InFe3O6 (P-3m1, No. 164) by r2SCAN+rVV10 → largest local moment 3.92 μ_B, saturation magnetization 0.00 T, E(lowest non-FM order) − E(FM) -305 meV per magnetic atom
Cr2SnSe5 (Cmc21) by r2SCAN+rVV10 → cell volume per atom 22.5 Å³ per atom
CaSiAs2S6 (C2, No. 5) by r2SCAN+rVV10 → crystal density 2.66 g cm⁻³, decomposition energy ΔE_d (compound minus competing phases) 22 meV atom⁻¹, energy of cohesion 3.96 eV/atom
ordered Hg0.25Zn0.75S (Pmn2_1, No. 31) by DFT (r2SCAN) → cell volume per atom 21.0 Å³ per atom